DFT results

## Li<sub>3</sub>Nb<sub>6</sub>O<sub>11</sub> (space group #164)
r2SCAN results
formation energy: -2.51 eV per atom

## Rb<sub>5</sub>OCl<sub>3</sub> (space group #123)
HSE06 results
theoretical band gap: 1.59 eV

## O1-NiO<sub>2</sub> (space group #164)
r2SCAN+rVV10 results
density: 5.22 g/cm³
cohesive energy: 4.46 eV/atom

## La<sub>7</sub>Ir<sub>2</sub>P<sub>6</sub> (space group #164)
the learned potential PET-MAD, at its own relaxed structure and not DFT's results
volume, as a learned potential alone relaxes it: 26.33 Å³ per atom
formation energy, as a learned potential alone relaxes it: -1.569 eV per atom
energy above rivals, as a learned potential alone relaxes it: 27 meV per atom